Simulation summary

r2SCAN+rVV10 predicts that P-6m2 LiPd(0001) on P63/mmc Ti3Al(0001) has a work of separation of 4.15 J/m², a shortest distance across of 2.40 Å and a contact potential of 0.909 eV. r2SCAN+rVV10 predicts that Im-3m Na(100) on R-3m CuFeO2(01-12) has a shortest distance across of 2.25 Å and an interface dipole of -2.10 eV. r2SCAN+rVV10 gives Au (110) on Ba2ZnSb2 (010), coincidence cell 2 a shortest distance across of 2.69 Å and an interface dipole of 2.28 eV. r2SCAN+rVV10 with HSE06 band edges predicts that the GaAs (111)B/BaAgP (0001) heterojunction has a valence offset (film less substrate) of -0.180 eV and a conduction offset (film less substrate) of 0.391 eV. r2SCAN+rVV10 gives hexagonal Si3N4 (10-10) on RuP2 (010) a work of separation of 1.63 J/m², a shortest distance across of 1.75 Å and an interface dipole of -1.17 eV. r2SCAN+rVV10 gives Cu (111) on rhombohedral MoS2 (0001) (remark: this method failed a lab check: work of separation) a work of separation of 0.852 J/m². r2SCAN+rVV10 gives Cu3VSe4 (110) on Dy2O3 (110) a work of separation of 1.06 J/m², a shortest distance across of 1.85 Å and an interface dipole of 1.50 eV. r2SCAN+rVV10 gives Ag (111) on Si2N2O (100), coincidence cell 3 (remark: this method failed a lab check: work of separation) a work of separation of 1.40 J/m². r2SCAN+rVV10 with HSE06 band edges gives the Si2CN4 (100)/ScAlN2 (010) [wurtzite (10-10)] heterojunction, coincidence cell 2 a valence offset (film less substrate) of -0.547 eV and a conduction offset (film less substrate) of 1.01 eV. r2SCAN meta-GGA predicts that Ni2ZrGe in P21/c has a volume of 14 Å³/atom. r2SCAN+rVV10 gives BiInO3 (110) on Sr2ZnN2 (001) a work of separation of 1.10 J/m², a shortest distance across of 2.16 Å and an interface dipole of 1.82 eV. r2SCAN+rVV10 gives hexagonal MoS2 (0001) on BeSiN2 (100) a work of separation of 0.450 J/m², a shortest distance across of 2.86 Å and an interface dipole of -0.189 eV.